compound; case; functional; remark; result
reaction MoH2Cp2* + O* → MoH2(cyclo[CCHCHCHCH])(Cp)* + OH* on Mo(110) precovered with 6.8 O per nm²; 1.75 nm² cell; harmonic transition-state theory on rev-vdW-DF2; "this method missed its lab check on clean surfaces' barriers; an adsorbate's ring lies on the surface, and has nearly left its metal; may be too fast, as any rise to the separated fragments isn't counted"; "log10 of the forward rate constant in s⁻¹ (200 °C, per site at unit coverages) -2.6; log10 of the forward rate constant in s⁻¹ (300 °C, per site at unit coverages) 0.1; log10 of the forward rate constant in s⁻¹ (400 °C, per site at unit coverages) 2.1"
cleavage of nitrogen from surface-bound CHCHN, with C2H2 and N both staying adsorbed, on NiAl(100) terminated by aluminum; -; harmonic transition-state theory on optB88-vdW//rev-vdW-DF2; "the same calculation in rev-vdW-DF2 missed its lab check on barriers; a much lower path may exist"; "log10 of the forward rate constant in s⁻¹ (200 °C) -4.2; log10 of the forward rate constant in s⁻¹ (300 °C) -1.2; log10 of the forward rate constant in s⁻¹ (400 °C) 1.0; log10 of the backward rate constant in s⁻¹ (300 °C, per site at unit coverages) -4.9"
transfer of one chlorine atom from NiCl2* to the surface, leaving NiCl*, on Ni/Si-terminated NiSi(111) at an initial coverage of 7.8 Ni* per nm²; 1.16 nm² cell; harmonic transition-state theory on rev-vdW-DF2; "this method missed its lab check on clean surfaces' barriers; it may split as it lands; the barrier may be too high, as the path starts above the reactants' lowest state; the saddle has no imaginary mode on a rigid slab"; "log10 of the forward rate constant in s⁻¹ (200 °C) 9.8; log10 of the forward rate constant in s⁻¹ (300 °C) 10.3; log10 of the forward rate constant in s⁻¹ (400 °C) 10.6"
HCOOH* → HCOO* + H* on EtCp-precovered Ru(10-15) (1.8 EtCp/nm²); 1.69 nm² cell; harmonic transition-state theory on r2SCAN+rVV10//rev-vdW-DF2; "the same calculation in rev-vdW-DF2 missed its lab check on clean surfaces' barriers; an adsorbed state may be short-lived"; "log10 of the forward rate constant in s⁻¹ (200 °C) 9.1; log10 of the forward rate constant in s⁻¹ (300 °C) 9.9; log10 of the forward rate constant in s⁻¹ (400 °C) 10.4"
the reaction Al(CH3O)Cl* → AlCl* + CH3O* on Al-terminated D023-ZrAl3(110); -; harmonic transition-state theory on RPBE//rev-vdW-DF2; -; "log10 of the forward rate constant in s⁻¹ (200 °C) 4.2; log10 of the forward rate constant in s⁻¹ (300 °C) 5.6; log10 of the forward rate constant in s⁻¹ (400 °C) 6.6; log10 of the backward rate constant in s⁻¹ (300 °C, per site at unit coverages) 8.1"
the reaction RuCl2(CO)3* + AlH2* → RuCl(CO)3* + AlH2Cl* on Al/Ru-terminated RuAl(110); -; harmonic transition-state theory on RPBE//rev-vdW-DF2; -; "log10 of the forward rate constant in s⁻¹ (200 °C, per site at unit coverages) 5.6; log10 of the forward rate constant in s⁻¹ (300 °C, per site at unit coverages) 6.9; log10 of the forward rate constant in s⁻¹ (400 °C, per site at unit coverages) 7.9; log10 of the backward rate constant in s⁻¹ (300 °C, per site at unit coverages) -6.7"
the reaction HfH(cyclo[CCHCHCHCH])(Cp)* → HfH(Cp)* + cyclo[CCHCHCHCH]* on Hf/N-terminated HfN(100); -; harmonic transition-state theory on optB88-vdW//rev-vdW-DF2; "the same calculation in rev-vdW-DF2 missed its lab check on barriers; the saddle has no imaginary mode on a rigid slab"; "log10 of the forward rate constant in s⁻¹ (200 °C) -1.7; log10 of the forward rate constant in s⁻¹ (300 °C) 0.9; log10 of the forward rate constant in s⁻¹ (400 °C) 2.7; log10 of the backward rate constant in s⁻¹ (300 °C, per site at unit coverages) 7.9"
reaction Rh(MeCp)(chd)* → Rh(chd)* + (MeCp)* on Rh(211) precovered with 1.7 (MeCp) per nm²; 1.78 nm² cell, chd: 1,3-cyclohexadiene; harmonic transition-state theory on r2SCAN+rVV10//rev-vdW-DF2; "the same calculation in rev-vdW-DF2 missed its lab check on clean surfaces' barriers; an adsorbed state may be short-lived; the layer has a lower arrangement that the search missed; the barrier may be far too high, as the top wasn't joined to the reactant; no saddle, as the path falls straight to the products; the slab's lower magnetic state isn't used; may be too fast, as any rise to the separated fragments isn't counted"; "log10 of the forward rate constant in s⁻¹ (200 °C) 10.0; log10 of the forward rate constant in s⁻¹ (300 °C) 10.4; log10 of the forward rate constant in s⁻¹ (400 °C) 10.7"
SiH3N(CH3)2(ads) → SiH2N(CH3)2(ads) + H(ads) on Si-terminated CoSi2(111), N(CH3)2-precovered at 3.6 nm⁻²; 1.12 nm² cell; harmonic transition-state theory on optB88-vdW//rev-vdW-DF2; "the same calculation in rev-vdW-DF2 missed its lab check on clean surfaces' barriers; may be too fast, as any rise to the separated fragments isn't counted"; "log10 of the forward rate constant in s⁻¹ (200 °C) 3.7; log10 of the forward rate constant in s⁻¹ (300 °C) 5.0; log10 of the forward rate constant in s⁻¹ (400 °C) 6.0; log10 of the reaction probability per collision from the gas (300 °C, if the layer doesn't block it) -6.5"
the reaction Al(CH3CH(CH2)CH3)2Cl* → Al(CH3CH(CH2)CH3)2* + Cl* on Al-terminated Ni2Al3(10-11); -; harmonic transition-state theory on r2SCAN+rVV10//rev-vdW-DF2; the same calculation in rev-vdW-DF2 missed its lab check on barriers; "log10 of the forward rate constant in s⁻¹ (200 °C) 9.4; log10 of the forward rate constant in s⁻¹ (300 °C) 9.9; log10 of the forward rate constant in s⁻¹ (400 °C) 10.3; log10 of the backward rate constant in s⁻¹ (300 °C, per site at unit coverages) 7.5; log10 of the reaction probability per collision from the gas (300 °C) 0.0"
the reaction cyclo[CCCHCHCHCH]* → CCHCHCHCHC* on Ir(100); -; harmonic transition-state theory on r2SCAN+rVV10//rev-vdW-DF2; the same calculation in rev-vdW-DF2 missed its lab check on barriers; "log10 of the forward rate constant in s⁻¹ (200 °C) -3.5; log10 of the forward rate constant in s⁻¹ (300 °C) -0.6; log10 of the forward rate constant in s⁻¹ (400 °C) 1.4; log10 of the backward rate constant in s⁻¹ (300 °C) 0.2"
SiH3CH3* splitting into CH3* and SiH3* on the (111) facet of C54-TiSi2, Si-terminated, with 5.9 I per nm² preadsorbed; 1.36 nm² cell; harmonic transition-state theory on rev-vdW-DF2; "this method missed its lab check on clean surfaces' barriers; the layer has a lower arrangement that the search missed; DFT didn't follow the whole path"; "log10 of the forward rate constant in s⁻¹ (200 °C) -6.3; log10 of the forward rate constant in s⁻¹ (300 °C) -3.5; log10 of the forward rate constant in s⁻¹ (400 °C) -1.6; log10 of the reaction probability per collision from the gas (300 °C, if the layer doesn't block it) -15.8"
reaction AlI* → Al* + I* on Al/Cu-terminated θ-CuAl2(101); -; harmonic transition-state theory on r2SCAN+rVV10//rev-vdW-DF2; the same calculation in rev-vdW-DF2 missed its lab check on barriers; "log10 of the forward rate constant in s⁻¹ (200 °C) 10.6; log10 of the forward rate constant in s⁻¹ (300 °C) 10.8; log10 of the forward rate constant in s⁻¹ (400 °C) 11.0; log10 of the backward rate constant in s⁻¹ (300 °C, per site at unit coverages) 8.1; log10 of the reaction probability per collision from the gas (300 °C) 0.0"
Al(CH3)2Cl* → Al(CH3)2* + Cl* on Al/Sc-terminated Al3Sc(111) with 4.3 preadsorbed N(CH3)2 per nm²; 1.16 nm² cell; harmonic transition-state theory on rev-vdW-DF2; "this method missed its lab check on clean surfaces' barriers; the surface itself rearranges; the layer rearranges into a higher form than its reference, and a lower one may exist; an adsorbed state may be short-lived; the barrier may be far too high, as the path may not begin at the reactant's lowest pose; a lower path, on which other bonds change too, may exist; may be too fast, as any rise to the separated fragments isn't counted"; "log10 of the forward rate constant in s⁻¹ (200 °C) -1.7; log10 of the forward rate constant in s⁻¹ (300 °C) 0.7; log10 of the forward rate constant in s⁻¹ (400 °C) 2.4"
the reaction (MeCp)* → cyclo[C(CH2)CHCHCHCH]* + H* on Si-terminated HfSi(210) (axes b < c < a); -; harmonic transition-state theory on optB88-vdW//rev-vdW-DF2; the same calculation in rev-vdW-DF2 missed its lab check on barriers; "log10 of the forward rate constant in s⁻¹ (200 °C) 2.0; log10 of the forward rate constant in s⁻¹ (300 °C) 3.8; log10 of the forward rate constant in s⁻¹ (400 °C) 5.1; log10 of the backward rate constant in s⁻¹ (300 °C, per site at unit coverages) 6.7"
the reaction CH3C(O)CHC(CH2)O* → CH2C(O)CHC(CH2)O* + H* on Sc/Si-terminated ScSi(010) (axes c < a < b); -; harmonic transition-state theory on r2SCAN+rVV10//rev-vdW-DF2; the same calculation in rev-vdW-DF2 missed its lab check on barriers; "log10 of the forward rate constant in s⁻¹ (200 °C) 5.1; log10 of the forward rate constant in s⁻¹ (300 °C) 6.4; log10 of the forward rate constant in s⁻¹ (400 °C) 7.3; log10 of the backward rate constant in s⁻¹ (300 °C, per site at unit coverages) 5.0"